Calculated properties

CsV(SO4)2 [P-3]
functional: hybrid DFT (HSE06)
calculated least direct gap: 3.45 eV

DyPaSe4 [C2/m]
functional: hybrid DFT (HSE06)
remark: 4f levels left out
calculated least direct gap: 1.97 eV
calculated band gap with spin-orbit coupling: 1.65 eV
calculated least direct gap with spin-orbit coupling: 1.79 eV

TiSbSe3 [Pnma]
functional: hybrid DFT (HSE06)
calculated least direct gap: 0.92 eV

SrTi(AsO4)2 [C2/m]
functional: hybrid DFT (HSE06)
calculated least direct gap: 4.16 eV
calculated band gap with spin-orbit coupling: 4.16 eV

RbCuBeSe2 [Cmme]
functional: hybrid DFT (HSE06)
calculated least direct gap: 2.97 eV
calculated band gap with spin-orbit coupling: 2.85 eV

Ba8Bi4H2O [I4/mmm]
functional: hybrid DFT (HSE06)
calculated least direct gap: 1.04 eV
calculated band gap with spin-orbit coupling: 0.47 eV
calculated least direct gap with spin-orbit coupling: 0.47 eV

Tl3BS3 [P21/m]
functional: GW (G0W0 from r²SCAN)
calculated least direct gap: 2.47 eV
quasiparticle weight at valence top: 0.76
quasiparticle weight at conduction bottom: 0.80
calculated band gap with spin-orbit coupling: 2.09 eV
calculated least direct gap with spin-orbit coupling: 2.32 eV

Sn3PoS8 [R-3m]
functional: r²SCAN+rVV10
calculated least direct gap: 1.51 eV
calculated band gap with spin-orbit coupling: 0.94 eV

Sr4SnS5 [I4]
functional: r²SCAN+rVV10
calculated least direct gap: 2.49 eV
calculated band gap with spin-orbit coupling: 2.13 eV

GdPS [Pnma]
functional: hybrid DFT (HSE06)
calculated least direct gap: 1.07 eV

Rb2RuO2F4 [C2/m]
functional: hybrid DFT (HSE06)
calculated least direct gap: 3.13 eV
calculated band gap with spin-orbit coupling: 3.12 eV

YbIn2S4 [Cccm]
functional: hybrid DFT (HSE06)
calculated least direct gap: 1.54 eV
calculated band gap with spin-orbit coupling: 0.95 eV
calculated least direct gap with spin-orbit coupling: 0.96 eV

MnP4O11 [P2_1/c]
functional: hybrid DFT (HSE06)
calculated least direct gap: 5.61 eV

K5OI2Br [Immm]
functional: r²SCAN+rVV10
calculated least direct gap: 1.79 eV
calculated band gap with spin-orbit coupling: 1.79 eV

Np2VCl8 [C2/m]
functional: hybrid DFT (HSE06)
calculated least direct gap: 3.22 eV

NiCo2AsO6 [R3]
functional: hybrid DFT (HSE06)
calculated least direct gap: 4.00 eV

SrTi2F10 [C2/c]
functional: hybrid DFT (HSE06)
calculated least direct gap: 6.14 eV
calculated band gap with spin-orbit coupling: 6.10 eV

NaYbS2 [R-3m]
functional: hybrid DFT (HSE06)
calculated least direct gap: 2.24 eV

Li14Cr2N8H [P-3]
functional: hybrid DFT (HSE06)
calculated least direct gap: 0.79 eV

C17H14BrFO2S [P-1]
functional: hybrid DFT (HSE06)
calculated least direct gap: 4.31 eV
calculated band gap with spin-orbit coupling: 4.25 eV

C12H9ClN2O2Ru [P-1]
functional: hybrid DFT (HSE06)
calculated least direct gap: 3.54 eV
calculated band gap with spin-orbit coupling: 3.46 eV

Dy2CdGe4O12 [P-1]
functional: hybrid DFT (HSE06)
remark: 4f levels left out
calculated least direct gap: 4.75 eV

Cs6HCl2F3 [C2/m]
functional: r²SCAN+rVV10
calculated least direct gap: 3.68 eV

NaZnMoF6 [P-31c]
functional: hybrid DFT (HSE06)
calculated least direct gap: 4.23 eV